Computed values

Formula; Case; Method; Remark; Isotropic ⁹¹Zr hyperfine coupling a [MHz]
monoclinic ZrO2; Ca-on-Zr substitution neighboring a N-on-O substitution, charge +2, spin 1/2, on the O site with 3 Zr at a mean 2.09 Å, about C1 symmetry, nucleus: Zr with 7 O at 2.04 to 2.32 Å, 3.12 Å from the atom with the most spin; PBEsol on HSE06 geometries; "the isotropic part is numerically unsure by about 3 MHz; the isotropic part lacks core polarization"; -18.2